Crystal & System & Functional & Remark & Free holes per dopant \\
\hline
InAlP2 (space group P-4m2) in which Be replaces 3.12% of the In atoms (3.4×10²⁰ cm⁻³) & ordered alloy, neutral dopants in a periodic supercell, undoped r2SCAN lattice parameters, without SOC & DFT-r2SCAN & not checked against measurements & 1 \\